Calculated properties

formula	space group	case	method	remark	result
(001)-oriented Ru2CaP2 surface	I4/mmm	-	PET-MAD (on structures that it relaxed, not DFT)	-	activation energy for dissociative chemisorption of N2(g) (ML potential energies and geometries) 3.29 eV; dissociation barrier of adsorbed N2 (MLIP, on MLIP-relaxed structures) 3.70 eV
Zr2BeAs2	P-6m2	(10-11) surface	PET-MAD (on structures that it relaxed, not DFT)	-	activation energy for dissociative chemisorption of N2(g) (ML potential energies and geometries) 0.00 eV; dissociation barrier of adsorbed N2 (MLIP, on MLIP-relaxed structures) 1.30 eV
(210)-oriented OsNbP surface	Pnma	-	PET-MAD, on structures that it relaxed and DFT didn't	on (210), nearest to Nb and Os	activation energy for dissociative chemisorption of N2(g) (ML potential energies and geometries) 1.21 eV; dissociation barrier of adsorbed N2 (MLIP, on MLIP-relaxed structures) 1.97 eV; transition-state energy for N2 dissociation (MLIP energies and geometries) 1.21 eV
(001)-oriented RhNdSi surface	P4/nmm	-	PET-MAD, on structures that it relaxed and DFT didn't	on (001), with the saddle 0.04 eV below the gas	activation energy for dissociative chemisorption of N2(g) (ML potential energies and geometries) 0.00 eV